First-principles data

Calculations on PtPdCoNi [Imma] with r2SCAN yield a density of 13.17 g/cm³, a mean distance to the nearest neighbour of 2.613 Å, a lattice constant a of 5.507 Å, a lattice constant b of 6.979 Å, a lattice constant c of 5.500 Å and a mean distance from Ni to its 12 nearest neighbours of 2.660 Å. With r²SCAN+rVV10, we obtain for W4SeS3Te4 [Pm] a density of 8.890 g/cm³, a mean distance to the nearest neighbour of 2.530 Å, a lattice constant a of 5.829 Å, a lattice constant b of 3.365 Å, a lattice constant c of 13.67 Å and a β of the conventional cell of 98.16 °. Calculations on KBC [P-6m2] with PBEsol yield a density of 3.014 g/cm³, a mean distance to the nearest neighbour of 2.048 Å, a lattice constant a of 2.851 Å, a lattice constant c of 4.847 Å and a mean distance from the K site to its 18 nearest neighbours of 2.903 Å. With r2SCAN, we obtain for Zn4SeS3Cl4 [#1] a density of 3.448 g/cm³, a mean distance to the nearest neighbour of 2.267 Å, a lattice constant a of 5.874 Å, a lattice constant b of 6.640 Å, a lattice constant c of 7.569 Å and a mean distance from the Cl site to its 2 nearest neighbours of 2.324 Å. With PBEsol, we obtain for the potassium manganese oxide KMnO2 [#13] a density of 4.058 g/cm³, a mean distance to the nearest neighbour of 2.068 Å, a lattice constant a of 2.864 Å, a lattice constant b of 6.941 Å, a lattice constant c of 5.907 Å and a β of the conventional cell of 118.5 °. Calculations on Cu2CaGeTe4 [I-42m] with r2SCAN yield a density of 5.129 g/cm³, a mean distance to the nearest neighbour of 2.672 Å, a lattice constant a of 6.519 Å, a lattice constant c of 11.43 Å and a mean distance from the Ca site to its 4 nearest neighbours of 3.056 Å. Calculations on Mg3ZnTi2O8 [R-3m] with r2SCAN yield a density of 4.066 g/cm³, a mean distance to the nearest neighbour of 1.909 Å, a lattice constant a of 5.950 Å, a lattice constant c of 14.46 Å and a mean distance from the Ti site to its 4 nearest neighbours of 1.839 Å. Calculations on the magnesium antimonide MgSb2 [#33] with r2SCAN yield a density of 4.107 g/cm³, a mean distance to the nearest neighbour of 2.805 Å, a lattice constant a of 11.19 Å, a lattice constant b of 6.193 Å, a lattice constant c of 6.248 Å and a mean distance from the Sb site to its 2 nearest neighbours of 2.814 Å. Calculations on the titanium platinum silicide TiPtSi [#216] (+0.5% biaxial strain in the (001) plane) with r2SCAN yield a density of 8.862 g/cm³, a mean distance to the nearest neighbour of 2.546 Å, a shortest distance from Pt to its first shell of neighbours of 2.546 Å, a longest distance from Pt to its first shell of neighbours of 2.546 Å and a strain normal to the (001) plane of -0.573 %. With r2SCAN, we obtain for In2SeMoO8 [Cmmm] a density of 6.114 g/cm³, a mean distance to the nearest neighbour of 1.953 Å, a lattice constant a of 6.636 Å, a lattice constant b of 6.917 Å, a lattice constant c of 6.302 Å and a mean distance from the Se site to its 6 nearest neighbours of 2.019 Å. With r2SCAN, we obtain for the rubidium silver iridium fluoride Rb2AgIrF6 [#225] a density of 5.800 g/cm³, a mean distance to the nearest neighbour of 2.274 Å, a lattice constant a of 8.750 Å and a mean distance from the Ag site to its 6 nearest neighbours of 2.348 Å. Calculations on Zr4RuAlN2 [P-6m2] with r2SCAN yield a density of 6.873 g/cm³, a mean distance to the nearest neighbour of 2.424 Å, a lattice constant a of 3.217 Å, a lattice constant c of 14.05 Å and a mean distance from the Zr site to its 3 nearest neighbours of 2.275 Å.